Simulation summary

fluorinated α-Al2O3(0001), with 15.3 F per nm², reaction Al* + F* + HI(g) → AlI* + HF(g) at a top Al atom (originally bonded to 3 O and 3 F), 1.37 nm² cell by r2SCAN+rVV10 (remark: not checked against measurements) => ΔE_rxn for the ligand-uptake step 1.92 eV
LiF in its bulk form (Fm-3m), etch reaction LiF(s) + CH3OH(g) → Li(OCH3)(g) + HF(g) by rev-vdW-DF2//r2SCAN+rVV10 (remark: only r2SCAN+rVV10 has a lab check's verdict) => energy change of the overall reaction per etched atom 3.43 eV
Sn_4/TiN(111)-Ti (clean surface, Ti-terminated), not reacted with the substrate by r2SCAN+rVV10 (remark: this method missed its lab check; the program warned about an electronic state; the slab's magnetism may be an artefact) => energy of the heaped or upright form less the flat-lying form 0.93 eV
a-In–Ga–Zn–O with cation ratio In:Ga:Zn = 2:1:2, Ga atom (with a share of the trapped electrons; neighbours O at 1.85, 1.90 and 1.94 Å; nearest metal Ga at 2.54 Å; 1.61 Å from the defect) at an O vacancy (charge 0; the missing O was bonded to 1 In and 2 Ga; nearest metals Ga at 1.6 Å, Ga at 1.6 Å, In at 2.7 Å, Ga at 3.2 Å and Zn at 3.3 Å) by r²SCAN (remark: such values missed their lab check; a learned potential made the glass) => gallium-71 quadrupolar coupling C_Q -20.2 MHz, quadrupolar asymmetry parameter η_Q 0.64
germanium (No. 227), hafnium replacing germanium at the intrinsic stacking fault on the (111) plane, net charge 0, measured from its energy on the bulk site by HSE06 on r2SCAN geometries (VASP) (remark: not checked against measurements) => E_seg (hexagonal stacking, 0.4 Å from the fault midplane) -0.193 eV, E_seg (hexagonal stacking, 2.9 Å from the fault midplane) -0.139 eV
H-capped silicon (100)-(2×1) surface, one H on each atom of the dimers, reaction Si-H* + hexyne → Si-(hexyne·H)* (hexyne = 3-hexyne), in-plane cell area 1.18 nm² by optB88-vdW//r2SCAN+rVV10 (remark: not checked against measurements) => ΔE_rxn (separated reactants → adsorbed products) -2.12 eV
HfCl4 adsorbed on zinc-blende ZnS(110), with one H2S for each top Zn, a third of them split into SH and H, coverage 0.82 per nm², intact by r2SCAN+rVV10 (remark: not checked against measurements; at best metastable, as a reacted form is lower in r2SCAN+rVV10) => adsorption energy, negative when adsorption is favourable -0.95 eV
near-interface Si dangling bond with three C back-bonds at SiO2 on both polar faces of 4H-SiC, in model 3, 0.6 Å into the 4H-SiC from interface 1, the Si face, (0001), of 4H-SiC against SiO2, total charge 0, reaction: Si• + H2 → Si-H + H by LC-ωPBE (remark: one path at one site in one model; the released atom ends up bonded, not free; the reactants have a lower arrangement; the same calculation in HSE06 missed its lab check) => energy of the initial state with respect to the neutral dangling bond plus free H2 0.26 eV